Computed values

a mean-field microkinetic model on RPBE//rev-vdW-DF2 (worse than guessing on published processes) run on ruthenium deposition on Ru(0001) by thermal ALD cycles of a Ru(butadiene)(PhEt) dose, exposure to O₂ and a final H₂ step, doses: 10 Pa for 2 s then 100 Pa for 10 s then 100 Pa for 10 s, with 5 s purges, PhEt: ethylbenzene (remark: this model missed its lab check; the precursor already loosens a ligand as it lands; the model has no sink for the precursor's carbon, so any that stays limits growth; etching; that may be false, as this functional puts deposition too far uphill; etching may be this functional's error) finished: net Ru growth per cycle (400 °C) = -0.58 atoms/nm²